## CaHf0.75Zr0.25O3/YScO3 heterojunction (substrate: CaHf0.75Zr0.25O3(001))
a dielectric-dependent hybrid+SOC results
remark: this method failed a lab check: barrier for electrons
CBM of YScO3 relative to CaHf0.75Zr0.25O3: 0.590 eV

## P4/nmm TaMoN(001) on Ia-3 AgSbF6(100)
r2SCAN+rVV10 with HSE06 band edges results
remark: this method failed a lab check: a barrier's change between two metals on one substrate
electron Schottky barrier: 0.11 eV
hole Schottky barrier: 3.22 eV

## P6/mmm YGa2(10-11) on P4/nmm LaSF(001)
r2SCAN+rVV10 results
remark: this method failed a lab check: work of separation
separation work: 1.15 J/m^2

## Co3Fe gate electrode on amorphous Al2O3
r2SCAN results
remark: a learned potential made the glass
work function of the metal surface exposed by separating the interface: 4.265 eV
work of adhesion W_ad for rigid separation: 1.753 J/m^2

## Cmcm SrSn(010) on F-43m YNiBi(110)
r2SCAN+rVV10 results
remark: this method failed a lab check: work of separation
separation work: 1.09 J/m^2

## MoS2(0001) [P63/mmc] covered by AuSn(10-10) [P63/mmc]
r2SCAN+rVV10 results
remark: this method failed a lab check: work of separation
separation work: 0.39 J/m^2

## AlAs(110) covered by Ni2Si
r2SCAN with HSE06 band edges results
remark: this method failed a lab check: a barrier's change between two contacts on one III–V crystal; this method failed a lab check: a barrier's change between two nitrides or other such compounds on Si or Ge
electron Schottky barrier: 0.81 eV
hole Schottky barrier: 1.18 eV

## amorphous Sc0.6Ti0.4O1.7/4H-SiC
r2SCAN with hybrid band edges results
remark: a learned potential made the glass
VBM of 4H-SiC relative to Sc0.6Ti0.4O1.7: 2.348 eV

## Rb2PtS2(001) [Immm] on GeAsSe(001) [Pnna]
r2SCAN+rVV10 with HSE06 band edges results
VBM of Rb2PtS2 relative to GeAsSe: 1.45 eV
CBM of Rb2PtS2 relative to GeAsSe: 1.58 eV

## 3C-SiC(001) covered by CoAs
r2SCAN with HSE06 band edges results
remark: this method failed its lab check
electron Schottky barrier: 0.81 eV
hole Schottky barrier: 1.41 eV

## Im-3m Ta(110) on P4mm BaTiO3(110)
r2SCAN+rVV10 results
remark: this method failed a lab check: work of separation
separation work: 2.24 J/m^2

## SnTe(110) [Fm-3m] covered by CuAlSe2(110) [I-42d]
r2SCAN+rVV10 results
separation work: 0.41 J/m^2
shortest interfacial contact distance: 2.68 Å
interface dipole potential: 0.62 eV